With GFN1-xTB (tight binding), we obtain for rhombohedral ordered In0.125Ga0.375Al0.5P (R3m) a volume of 22.3 Å³/atom. Calculations on cubic intermetallic MgTiRhAl (F-43m) with LDA yield a static permittivity of 41.2. Calculations on orthorhombic V4CN3 (Cmm2) with PET-OMat-S (machine-learned potential) yield an energy of formation of -1.01 eV/atom. Calculations on trigonal Hf2Sn3S4Se6 (P3m1) with PBEsol0 yield a calculated band gap of 1.71 eV.